Calculated properties

Compound & System & Method & Remark & Conduction band minimum below the vacuum level [eV] \\
\hline
Zn₂PI & two-dimensional crystal, in the Zn₂PBr lattice & PBE0@PBE & doubtful & 1.78 \\